crystal  symmetry  system  theory  remark  near-Fermi-level density of states (DOS, window half-width ≈ 0.4 eV) [states/eV per atom]
HfTi3Mo4C8  P-1  -  TM  -  0.328
AlAs3In5N3  Cm, #8  V_In^{0} defect (site 2 of 5), supercell size: 36 atoms  mBEEF  -  0.208
InMg5  C2, #5  Au_Mg defect (site 5 of 5), substitution level 1/50  PBEsol  -  0.401
Al3B10Mg2  P6/mmm, #191  P_B defect (site 2 of 3), 2.5% P-doped  r2SCAN  -  0.093
Au  Im-3m, #229  Ge_Au defect, substitution level 1/32  r2SCAN  -  0.277
AgMg2Ni  Fm-3m, #225  Au_Ag defect, substitution level 1/8  r2SCAN+rVV10  -  0.405
Y3TaPt12  P4/mmm  -  HISS  -  0.355
BaInP  P4/nmm  neutral In vacancy, 24-atom cell  r2SCAN  doubtful: the average over energy may be far from the value at the Fermi level itself, and can even change the other way  0.442